DFT results

Calculations on the reaction C6H9* + H2 → hexyne + H* at a full inhibitor layer of 3-hexyne (bound by hexyne → C6H9* + ½ H2; 3.2 per nm²) on Ru(0001) (clean surface) (1.57 nm² of surface per supercell) with RPBE//r2SCAN+rVV10 (remark: r2SCAN+rVV10 missed its lab check on layers' densities and losses) yield a reaction energy (from the separated reactants to the adsorbed products) of -0.63 eV, a reaction energy (from the separated reactants to the separated products) of -0.80 eV and a desorption energy of the gaseous product of -0.17 eV.
With optB88-vdW//r2SCAN+rVV10, we obtain for the reaction [C2H3O]* + Ru(EtCp)2 → EtCp* + [C2H3O]Ru(EtCp)* (Ru(EtCp)2 = bis(ethylcyclopentadienyl)ruthenium) at a full inhibitor layer of acetic acid (bound by AcOH → C2H3O* + O* + ½ H2; 3.9 per nm²) on Mo(110) (clean surface) (1.54 nm² of surface per supercell) (remark: not checked against measurements; a product has no bond to the surface, and might desorb) a reaction energy (from the separated reactants to the adsorbed products) of 0.89 eV.